Calculated properties

Within r²SCAN, alpha-chromium (spin-restricted) is found to have a formation energy of 0.3 eV/atom.
A neutral vacancy in bcc tantalum was studied in r2SCAN with the RPA's correction, where its energy of a vacancy of the most electronegative element with the RPA's correction equals 3.41 eV.
GaZr₃N₄ (Pm3̄m) was studied in r2SCAN+rVV10, where its density equals 7.05 g/cm³, its energy above competing phases equals 234 meV/atom, its cohesive energy equals 6.49 eV/atom and its states at Fermi level equals 0.27 per eV per atom.
MgAl₂GeN₄ (Pmn2₁) was studied in r²SCAN, where its formation energy equals -1.2 eV/atom.
Within r²SCAN, InTaSe₂ (P6̄m2) (face: (0 0 1)) is found to have a surface energy of the lowest termination of (001) of 0.18 J/m² and a work function of the lowest termination of (001) of 5.42 eV.
the BaZr₄S₈(0001) surface (R3̄m) was studied in r2SCAN+rVV10, where its work function equals 2.2 eV.
Within r²SCAN, the C14 FeBe₂(101̄1) surface is found to have a surface energy of 3.0 J/m2.
Within HSE, Ca6ZrO8 (Fm-3m) is found to have a theoretical band gap of 5.8 eV.
Ba₂Al₃Si (Pmm2) was studied in r²SCAN, where its formation energy equals -0.4 eV/atom.
Within r²SCAN, the (0001) surface of Ni2AsTe2 (P63/mmc) (slab: large) is found to have an adsorption energy of H by r2SCAN of 0.87 eV, an adsorption energy of OOH by r2SCAN of 4.683 eV and an adsorption energy of H less that of OOH by r2SCAN of -3.81 eV.
He in an interstitial position in ScHf₅N₄ (C2/m) was studied in r²SCAN, where its binding energy of one added He atom equals -2.88 eV, its volume that one added He atom takes up equals 4.5 Å³ and its change of the cell's net moment with one He atom added equals 0.00 μB.
Within r2SCAN+rVV10, SrBi2 (C2/m) is found to have a volume of 37 Å³/atom.
Within the study of adsorption in HSE06+D4 (starting from r2SCAN's structures), the (100) surface of Pr₂NbO₄(AsO₄) (I4̄m2) is found to have an adsorption energy of OH by HSE06+D4 of 2.11 eV.
Within r²SCAN, CsDyZnTe3 (Cmcm) (remark: 4f moments left out) is found to have a magnetic moment of 0.0 μB/atom.
Within r²SCAN, HfSi₂O₆ (C2/c) is found to have a formation energy of -3.2 eV/atom.
Within r2SCAN+rVV10, Sr₉Sn₃O₂ (P4/mmm) is found to have a magnetic moment of 0.0 μB/atom.